formula  symmetry  case  method  remark  result
clean Mo(110)  -  Si atom (bonded to 2 H and 2 Cl, and to 3 Mo of the surface) of intact adsorbed SiH2Cl2, surface concentration Γ = 0.89 nm⁻²  RPBE ΔSCF on r²SCAN+rVV10 geometries  not checked against measurements; at best metastable, as a reacted form is lower  ΔBE(Si 2p3/2) vs. Si bonded to 2 H and 2 Cl in SiH2Cl2(g) after adding Φ of the adsorbate-free surface -3.25 eV
dipolar dissociation (DD) channel e⁻ + SiHFBrI → Br⁻ + [SiHFI]⁺ + e⁻ (gas phase)  -  -  PBE0-D3(BJ)//ωB97X-D3(BJ)  not checked against measurements  E_th (thermochemical, 0 K) 8.48 eV
monoclinic HfO2  P21/c  Mn on Hf's site, net spin 5 μB at charge +2 and 4 μB at charge +1  HISS  the spin is unsure; such values missed their lab check  ΔE_rel at q = +2, initial geometry q = +1 1.25 eV; mean number of phonons emitted (Huang–Rhys factor) on relaxing in charge state +2 from the charge +1 geometry 40; effective vibrational energy ħΩ of the charge +2 state along the +2/+1 configuration coordinate 26 meV; ΔE_rel at q = +1, initial geometry q = +2 1.24 eV; mean number of phonons emitted (Huang–Rhys factor) on relaxing in charge state +1 from the charge +2 geometry 40; effective vibrational energy ħΩ of the charge +1 state along the +2/+1 configuration coordinate 26 meV
bare Si(100), with buckled dimers (p(2×2))  -  reaction SiCl4 → SiCl3* + Cl* (dissociative adsorption), simulation cell of area 1.18 nm²  r²SCAN+rVV10  this method missed its lab check on barriers  reaction barrier with respect to the adsorbed initial state 0.25 eV; E_TS relative to the separated reactants -0.19 eV; reverse barrier height 2.09 eV; largest energy rise from any state to any later state along the reaction coordinate 0.25 eV
single Rh adatom on the W(110) surface  -  non-reacted adsorption configuration  r²SCAN+rVV10  this method missed its lab check  binding energy relative to the free atom (positive = bound) 6.32 eV
pair of neutral Ni and Zn atoms in vacuum  -  energetically most favorable electronic state identified  scalar-relativistic r²SCAN  -  HOMO energy at 2 Å -4.41 eV; HOMO energy at 2.2 Å -4.25 eV
reaction RuCp2(g) + 20 H2O(g) → Ru(s) + 10 CO2(g) + 25 H2(g)  -  -  ωB97M(2) with measured sublimation enthalpies  the same calculation in ωB97M-V missed its lab check  enthalpy of reaction at 298 K 7.22 eV
ScRh6P4  P-6  after r2SCAN structural relaxation  DFT-r2SCAN  -  Sharvin conductance per unit area through the (0001) plane 0.359 ×10¹⁵ S/m²; Sharvin conductance per unit area through the (10-10) plane 0.148 ×10¹⁵ S/m²; Sharvin conductance per unit area through the (11-20) plane 0.152 ×10¹⁵ S/m²; Sharvin conductance per unit area through the (10-11) plane 0.313 ×10¹⁵ S/m²
α-quartz SiO2  P3221  C on O's site next to C on O's site, charge -1, spin 1/2, about C1 symmetry, nucleus: Si with 3 O at 1.62 to 1.64 Å and 1 C at 1.80 Å, 1.8 Å from the atom with the most spin  r²SCAN on HSE06 geometries  the isotropic part lacks core polarization  isotropic hyperfine interaction with the ²⁹Si nucleus 13.8 MHz; axial component b of the ²⁹Si hyperfine tensor (A∥ = a + 2b) -2.34 MHz
amorphous indium zinc oxide with an atomic In:Zn ratio of 1:1  -  O atom (bonded to 3 In and 1 Zn at 2.07 to 2.34 Å), pristine structure from quench run 4  r²SCAN with semicore states  such values missed their lab check; a learned potential made the glass  nuclear quadrupole coupling constant C_Q of ¹⁷O 2.47 MHz
thermal ALD of Ni2Si on Ni-terminated δ-Ni2Si(100) (axes b < a < c) from Ni(tmeda)Cl2, then SiH2I2  -  doses: 10 Pa for 2 s then 100 Pa for 10 s, with 5 s purges, tmeda: tetramethylethylenediamine  a mean-field microkinetic model on rev-vdW-DF2 (worse than guessing on published processes)  this model missed its lab check; growth from the precursor alone may be false; the model has no sink for the precursor's carbon, so any that stays limits growth; some by-products' volatility is assumed; saturation is unsure, as dense layers rebuild the surface; by-products leave only because the model's crowding weakens their binding; unlimited, CVD-like growth from an endless supply of gas, off the film's composition, with solid C favoured; the amount may depend on the film's assumed reach  net Ni loading per cycle at T = 300 °C 31 atoms/nm²; net Si loading per cycle at T = 300 °C 62 atoms/nm²; net Ni loading per cycle at T = 400 °C 47 atoms/nm²; net Si loading per cycle at T = 400 °C 95 atoms/nm²
SiF4 adspecies on the Si termination of TaSi2(10-12)  -  -  rev-vdW-DF2  -  zero-point energy change on adsorption (ΔZPE) 0.02 eV; net atoms-in-molecules (AIM) charge of the adsorbate -0.06 e; work function shift on adsorption at 1 adsorbate per 1.53 nm² -0.02 eV; largest harmonic frequency of the adsorbed species 983 1/cm